formula; symmetry; case; method; mean nearest-neighbor separation [Å]; average nearest-neighbor distance at the 4-coordinate Sn site [Å]
Cd3SnSeTe3; R3m, rhombohedral; with the lattice vectors of Cd3ZnSeTe3; hybrid DFT (HSE06); 2.726; 2.944